Simulation summary

[DFT-LDA] intermediate state of parallel-stacked bilayer InSe midway between the AbbA BccB and AbbA CaaC configurations, under a vertical pressure of 2 GPa, sites lettered from the bottom, anions in capitals (remark: not checked against measurements): energy (enthalpy) relative to AbbA BccB stacking = 46.13 meV per unit cell, vertical distance between the nearest atomic planes of adjacent layers = 2.762 Å
[HSE06+rVV10 on r2SCAN+rVV10 geometries] single Bi atom on unsupported monolayer hexagonal BN with a six-atom ring hole passivated by 6 H, one per rim atom (remark: the same calculation in r2SCAN+rVV10 missed its lab check): −ΔE_ads at the most stable site, relative to the free atom = 0.22 eV, energy at the penetration transition state, referenced to the free atom = 1.83 eV, relative energy of the deepest site (zero: adatom on pristine sheet) = -0.03 eV, energy change from an adatom on the pristine sheet to the transition state for crossing the sheet = 2.01 eV
[HSE06-D3(BJ)//r2SCAN+rVV10] H-covered GaN(0001)-2×2 with N adatoms, reaction GaCl3(g) + H* → GaCl2* + HCl(g) (exchange with a surface group; the molecule's Cl atom bonds to the surface group's H atom, and the rest of the molecule stays on the surface) at a surface N adatom, 1.05 nm² cell (remark: not checked against measurements): binding energy before reaction (negative if bound) = -3.57 eV, overall reaction energy, from separated reactants to separated products = 0.29 eV, energy of the adsorbed products relative to the separated reactants, before desorption = -0.21 eV, E_des (product) = 0.50 eV
[CCSD(T)//PBE0-D3(BJ)] gas-phase reaction AuCl(vtms) → AuCl + SiMe3(vinyl), vtms: vinyltrimethylsilane: bond dissociation enthalpy, ΔH_298 = 212.0 kJ/mol
[RPBE//r2SCAN+rVV10] hydroxylated m-ZrO2(-111), OH_br density = 4.5 nm⁻² (br = bridging), reaction OH* + EtSH → SEt* + H2O (surface group's replacement), 1.33 nm² cell (remark: not checked against measurements): binding energy before reaction (negative if bound) = 0.04 eV
[transition-state theory on rev-vdW-DF2//r2SCAN+rVV10] Cu2O(100) slab with 5.6 bridge-bonded OH per nm² (native Cu oxide model), reaction [C6H6N]* + MoCl5 → Cl* + [C6H6N]MoCl4 at a full inhibitor layer of aniline (bound by aniline + OH* → C6H6N* + H2O; 4.2 per nm²), 1.43 nm² cell, gas at 10 Pa (remark: not checked against measurements; a surface atom is drawn up, over an unknown barrier; from a constrained structure, not a true saddle; its electronic state is in doubt; the adsorbed precursor is ionized, so this holds only at about one per cell; with estimated vibrations): Arrhenius activation energy for reaction from the adsorbed state (400 °C) = 2.25 eV, log k (base 10, k in s⁻¹) for the surface reaction from the adsorbed state at 400 °C = -4.0
[PBEsol ΔSCF on r2SCAN+rVV10 geometries] hydroxylated m-HfO2(-111) slab with 2.3 singly coordinated and 2.3 bridge-bonded OH groups per nm² of surface, C atom (bonded to 3 H and S) of intact adsorbed MeSO3H, coverage 0.76 per nm² (remark: not checked against measurements; at best metastable, as a reacted form is lower): C 1s core-level shift relative to C bonded to 3 H and S in gas-phase MeSO3H = 0.02 eV
[r²SCAN] rhombohedral YOF (space group R-3m), Si on F's site (remark: this charge state isn't settled): Bader charge on Si for defect charge state q = -4 = -2.01 e
[r2SCAN+rVV10//rev-vdW-DF2] BH2N(C(CH3)(NCH3))(CH3) adsorbed on Cu(111) (remark: the same calculation in rev-vdW-DF2 missed its lab check): adsorption energy E_ads (negative = bound) = -1.73 eV, energy of formation from BH3(g), NH3(g), CH4(g) and H2(g) = 2.05 eV
[r²SCAN] antipolar Pbca HfO2 co-doped with 6.25% La and 6.25% Sc on the cation sublattice and charge-compensated by 3.12% vacancies on the O sublattice, stress-free, one quasi-random Hf28La2Sc2O62 cell (remark: not checked against measurements): ΔE vs. Pca2_1 = -10.9 meV per formula unit
[transition-state theory on r2SCAN+rVV10] Ru (0001), bare, reaction Ru(cymene)(chd) → C16H21Ru* + H* (by C-H scission; Ru(cymene)(chd) = (1,3-cyclohexadiene)(p-cymene)ruthenium) at a full inhibitor layer of aniline (bound by aniline → C6H6N* + ½ H2; 1.9 per nm²), less one molecule per cell,, 1.57 nm² cell, gas at 10 Pa (remark: not checked against measurements; a higher saddle may lie on the way; assumes that the H is carried off; crowded by its periodic images; with estimated vibrations): lg(r_net / s⁻¹) per site, competing pathways excluded, T = 150 °C = 4.2, lg(r_net / s⁻¹) per site, competing pathways excluded, T = 250 °C = 4.1, lg(r_net / s⁻¹) per site, competing pathways excluded, T = 350 °C = 4.1
[r2SCAN+rVV10//rev-vdW-DF2] CpH adsorbed on Rh(111) (remark: the same calculation in rev-vdW-DF2 missed its lab check on binding energies; the slab's lower magnetic state isn't used): adsorption free energy in the harmonic approximation at 200 °C and 10 Pa = -1.31 eV, adsorption free energy in the harmonic approximation at 300 °C and 10 Pa = -1.03 eV, adsorption free energy in the harmonic approximation at 400 °C and 10 Pa = -0.75 eV
[transition-state theory on HSE06-D3(BJ)//r2SCAN+rVV10] hydrogen-passivated Ge(100)-2×1 surface with one hydrogen atom on each dimer atom, etch step (*Ge)2(*GeH)GeH + HBr(g) → (*Ge)2(*GeH)GeBr + H2(g) (HBr replacing H), 1.28 nm² cell (remark: r2SCAN+rVV10 missed its lab check on barriers; a lower path may exist): log10 of the reaction rate per free site in s⁻¹ from the gas phase at 1 Torr and 25 °C = -11.4, log10 of the reaction rate per free site in s⁻¹ from the gas phase at 1 Torr and 250 °C = -5.0, log10 of the reaction rate per free site in s⁻¹ from the gas phase at 1 Torr and 600 °C = -1.5, base-10 logarithm of the first-order rate constant in s⁻¹ for reaction of the adsorbed reactant at 25 °C = -6.4, base-10 logarithm of the first-order rate constant in s⁻¹ for reaction of the adsorbed reactant at 250 °C = 1.8, base-10 logarithm of the first-order rate constant in s⁻¹ for reaction of the adsorbed reactant at 600 °C = 6.2
[r2SCAN+rVV10] Pt_n cluster (n = 6) on a clean wurtzite ZnO(10-10) slab, unreacted with the surface (remark: this method missed its lab check; rests on an intact structure that is metastable against reacting with the surface): energy of the heaped or upright form less the flat-lying form = -0.57 eV
[rev-vdW-DF2 on r2SCAN+rVV10 geometries] a-Al3O3N, one H2 molecule, at one cell's bottleneck, in a ring of 5 Al, 2 N and 3 O atoms, centred 1.67 Å from the nearest atom of the undisturbed glass, closest contact H to O 1.71 Å (remark: not checked against measurements; a learned potential made the glass; bonds of the glass change; for the intact gas, which may also react with the glass): gas permeation barrier, taken as the maximum insertion energy along the easiest path through the glass with respect to the free gas = 2.20 eV, bottleneck energy of the easiest diffusion path through the glass, relative to the most stable site = 1.76 eV
[LAK on r2SCAN geometries] amorphous oxide with a metal composition of In:Ga:Zn = 4:1:1, O atom (of a hydroxyl; neighbours In at 2.10 Å (which has 5 O), In at 2.13 Å (5 O); H at 1.014 Å; 1.01 Å from the defect) at interstitial H (charge -1; as a hydroxyl; nearest metals In at 2.4 Å, In at 2.4 Å, In at 2.5 Å, In at 2.9 Å and Ga at 3.0 Å) (remark: such values missed their lab check; a learned potential made the glass; metals trap two of the electrons, and in HSE06 such forms are almost never as stable as charge +1; includes a lasting rearrangement of the glass; the sign means little, as η is near 1): C_Q (e²qQ/h) of ¹⁷O = 3.94 MHz, ηQ = 0.97
[r²SCAN] cubic Y2O3 (space group Ia-3), Ir on Y's site, on the 8a site with 6 O neighbours at a mean 2.28 Å (remark: the spin is unsure): no. of unpaired electrons for defect charge +3 = 3, no. of unpaired electrons for defect charge +2 = 2, no. of unpaired electrons for defect charge +1 = 1, no. of unpaired electrons for defect charge 0 = 0.0, no. of unpaired electrons for defect charge -1 = 1, no. of unpaired electrons for defect charge -2 = 0.0
[r2SCAN ΔSCF on r2SCAN+rVV10 geometries] bare (110)-oriented molybdenum surface, Cl atom (bonded to Ta) of intact adsorbed TaCl5, coverage 0.89 per nm² (remark: not checked against measurements; at best metastable, as a reacted form is lower): initial-state part of the Cl 2p3/2 shift (relative to Cl bonded to Ta in gaseous TaCl5, 2.27 Å from its heavy neighbour, after adding the adsorbate-free surface's work function) = -2.21 eV
[GGA-PBEsol] α-cristobalite SiO2(101) with 4.9 single silanols per nm², band of the torsion of CH3 bonded to C (one mode per cell) at the reacting site after the step O-H* + Si(nPr)Cl3 → O-Si(nPr)Cl2* + HCl, 1.6 nm² cell (remark: such values missed their lab check in r2SCAN+rVV10; the product may have lower forms; less sure, as it couples to atoms that were held): wave number (harmonic) = 245 1/cm
[HSE06 on r2SCAN geometries] amorphous Ga2O3, Ga atom (bonded to 5 O at 1.88 to 1.99 Å), defect-free, quenched sample 2 (remark: such values missed their lab check; a learned potential made the glass): gallium-71 quadrupolar coupling C_Q = 7.0 MHz
[ωB97M-V/C-PCM//B3LYP-D4] SiHF(SiH3)2 + H2O reaction yielding HF + SiH(OH)(SiH3)2 in water, undissociated molecules at 1 mol/L in pure water, no explicit solvent (remark: checked against only a few measurements): Gibbs free energy of reaction at 25 °C = 29.2 kJ/mol
[r2SCAN+rVV10] wz-AlN:Zn,Ta with 16.7% Zn and 8.33% Ta as percentages of all cation sites, stress-free, one quasi-random Al36Zn8Ta4N48 cell: calculated density = 4.587 g/cm3, effective polar phonon frequency normal to the c axis = 617 1/cm, c-axis effective polar phonon wavenumber = 565 1/cm
[LAK on r2SCAN geometries] a-InZnO (In:Zn = 1:3), O atom (bonded to 2 In and 1 Zn; 3.23 Å from the defect) at interstitial H (charge -1; as H on metal; nearest metals Zn at 1.7 Å, In at 1.9 Å, Zn at 2.6 Å, Zn at 2.8 Å and Zn at 3.2 Å) (remark: such values missed their lab check; a learned potential made the glass; usually not the lowest form at this charge): C_Q (e²qQ/h) of ¹⁷O = 2.94 MHz
[r²SCAN] amorphous InGaZnO4, In atom (bonded to 5 O; 3.69 Å from the defect) at an O vacancy holding one H (charge -1; as H on metal; the missing O was bonded to 1 In, 1 Ga and 1 Zn; nearest metals Ga at 1.4 Å, In at 1.7 Å, Zn at 2.2 Å, Zn at 3.3 Å and In at 3.5 Å) (remark: not checked against measurements; a learned potential made the glass; metals trap two of the electrons, and in HSE06 such forms are almost never as stable as charge +1; without the cell's charged background, about 0.2 eV higher per unit of positive charge; with the core hole its sign may differ): initial-state In 1s core-level binding energy shift relative to the In average in the defect-free film = -0.21 eV, initial-state ΔBE(In 1s) vs. the same atom without the defect = -0.11 eV
[GGA-PBEsol] Al_Ti substitution in the TiN(001)/amorphous HfO2/TiN(001) sandwich, in the electrode's outer plane at interface 1, at a site bonded to 5 N + 1 O, 8.6×10¹³ per cm² (remark: one site in one model; only its sign was checked against measurements): Δφbn (positive if EWF rises) = -0.03 eV
[rev-vdW-DF2//r2SCAN+rVV10] clean GaN(0001)-2×2 with Ga adatoms, strained by +3.0% in its plane, neutral Al atom on Ga's site, 1.11 nm² cell (remark: r2SCAN+rVV10 missed its lab check): segregation energy from the fifth atomic layer to an adatom's place (negative if favourable) = 2.14 eV, segregation energy from the fifth atomic layer to the top atomic layer (a site that bears an adatom) (negative if favourable) = 0.60 eV, segregation energy from the fifth atomic layer to the top atomic layer (a threefold site) (negative if favourable) = 0.34 eV, third-atomic-layer segregation energy referenced to the fifth atomic layer (negative if exothermic) = -0.10 eV
[optB88-vdW//rev-vdW-DF2] breakup of surface-bound SiH2N(CH3)2 into surface-bound SiHN(CH3)2 and H fragments on (021)-oriented, Si-terminated C49 TiSi2 (crystal axes chosen so that a < c < b) (remark: not checked against measurements): reaction energy for separately adsorbed reactants and products = -0.34 eV
[optB88-vdW//rev-vdW-DF2] the reaction CH3CH2CH2CH* → CH3CH2CH2C* + H* on Si-terminated tetragonal WSi2(112) (remark: not checked against measurements): reaction energy for separately adsorbed reactants and products = -0.40 eV
[LAK + defect scattering theory] CuAl (space group C2/m, no. 12), cobalt dopant on a copper site (CoCu), the 2a Cu site, cell with β = 125° (remark: not checked against measurements): orientationally averaged specific residual resistivity (dilute limit) = 5.38 μΩ cm per at.%
[r2SCAN (VASP)] carborundum (SiC) (space group F-43m, no. 216), substitutional C on the Si site at the (111) intrinsic stacking fault, charge 0: relaxation volume at a bulk-like site far from the fault plane = -9.6 Å^3
[r²SCAN] wurtzite GaN with Sc on 41.7% of the cation sites, (0001) film at -2% biaxial strain, one quasi-random Ga28Sc20N48 cell, uniform polarization reversal through the layered hexagonal structure (remark: not checked against measurements): polarisation switching barrier = 392.1 meV per formula unit, energy of the polarization-reversed state with respect to the starting state, for a fixed dopant arrangement = -1.3 meV per formula unit
[rev-vdW-DF2] the reaction Al(N(CH3)2)F2* → AlF2* + N(CH3)2* on Al/Ni-terminated NiAl(110) (remark: this method puts whole depositions too far uphill): reaction energy for separately adsorbed reactants and products = 0.83 eV